According to r2SCAN+rVV10//rev-vdW-DF2, NH2 adsorbed on Ru(0001) precovered with 5.9 O per nm² (1.02 nm² cell) (remark: the same calculation in rev-vdW-DF2 missed its lab check on clean surfaces) has a formation energy (reference species: NH3(g), H2(g)) of -0.49 eV and an E_ads − E_ads(clean surface), positive if weaker of 0.32 eV.
At the r2SCAN+rVV10//rev-vdW-DF2 level, CH3CH adsorbed on Si-terminated ZrSi2(021) (axes c < a < b) (remark: the same calculation in rev-vdW-DF2 missed its lab check) shows a formation energy (reference species: CH4(g), H2(g)) of 1.29 eV.
According to DD-PBE0, interstitial O in loosely packed, low-density amorphous InGaZnO4 (4.75 g/cm³) (at a site where it rests at charge 0 as a peroxide ion, with O bonded to Ga at 1.84 Å, and O bonded to Zn at 1.90 Å, In at 2.18 Å, Fermi level at the conduction band minimum, against ½O2) (remark: a learned potential made the glass; not checked against measurements, and a related check on crystals missed; one site in one model) has a formation energy of the defect in the 0 charge state of 0.66 eV and a formation energy of the defect in the -2 charge state of -2.38 eV.
According to RPBE//rev-vdW-DF2, CH2OH adsorbed on Rh(111) (remark: the same calculation in rev-vdW-DF2 missed its lab check) has a formation energy (gas-phase references: CH4, H2O, H2) of 1.75 eV.